First-principles data

Ta2Re4W [C2/m, monoclinic] by BEEF-vdW (remark: doubtful: it includes the strain energy of another functional's geometry) => energy of mixing from Ta2W5 and Ta2Re5 in the C2/m structure -30.85 meV/atom